Computed values

a fit to the RPA's screening (on r2SCAN's bands) run on caesium selenocyanate (space group P4/nmm) finished: inverse range of the screening = 1.19 Å⁻¹
r2SCAN+rVV10 run on Hg2WO4 (space group C2/c) finished: static dielectric constant = 16